First-principles data

monoclinic PbCd2ZnSe4 in Cm by r2SCAN+SOC → calculated minimum direct energy gap 1.395 eV
monoclinic FeCoPt4Ni3 in Cm by r²SCAN (remark: doubtful: it includes the strain energy of another functional's geometry) → ΔHf -0.17 eV per atom
face-centered cubic rhodium metal by r2SCAN+rVV10 → DOS near EF (about ±0.4 eV) 1.367 states/eV per atom
monoclinic Ti2Si3Ge in C2 by PET-MAD-S 1.6 (machine-learned potential) → formation energy referenced to the Fddd phases of TiSi2 and TiGe2 18.85 meV atom⁻¹
BaTlSb in P63mc, (10-10) surface, 4.2 Å film by HISS → calculated electronic band gap 0.96 eV
high-pressure uranium(VI) oxide(100) surface, 13.0 Å film by r²SCAN → E_surf 0.75 J/m²
L10 iron platinum by PBEsol+DMFT → maximum PM-phase persistent d-shell moment 2.543 Bohr magnetons, largest equal-time local magnetic moment of any d shell 2.790 Bohr magnetons
monoclinic Ga2AlAs2Sb in Pm, neutral vacancy on the Ga sublattice (site 4 of 4), 24-atom cell, from the pure elements by WC (remark: doubtful: it includes the strain energy of another functional's geometry) → formation energy 2.04 eV
monoclinic silicon ditelluride in P21/c, nanosheet, 1 layer by HSE06+D3 → EA 3.39 eV
LaY5As6 in C2/m by r²SCAN → density 5.595 g/cm3, mean nearest-neighbour (NN) spacing 2.910 angstrom, unit-cell parameter a 7.215 angstrom, cell parameter along the b axis 12.50 angstrom, c-axis lattice parameter 7.215 angstrom, β (conventional cell) 109.5 °
rhombohedral Ba2PtAl2 in R-3m by PET-OMAD-S (machine-learned potential) → stiffness matrix element C11 84.46 GPa, stiffness matrix element C12 32.75 GPa, stiffness matrix element C13 -2.06 GPa, stiffness matrix element C33 45.08 GPa, stiffness matrix element C44 -4.01 GPa
orthorhombic La3IrO7 in Cmcm by r²SCAN → mean atomic volume 14.5 Å³ per atom
monoclinic Y3Ga2Ge2 in C2/m by WC → DOS near EF (about ±0.4 eV) 0.544 states/eV per atom
LaZnIn in P63mc, Mg substituting for Zn, 1 in 8 by GGA-PBEsol → DOS near EF (about ±0.4 eV) 0.449 states/eV per atom
SrRuRhP2 in I-4m2 by r2SCAN+SOC → calculated electronic band gap 0.00 eV
monoclinic Ca2LaYAl4Si4 in C2/m by SevenNet-0 (machine-learned potential) → polycrystalline transverse sound velocity 2.635 km/s, Debye temperature ΘD from the average sound velocity 312.8 K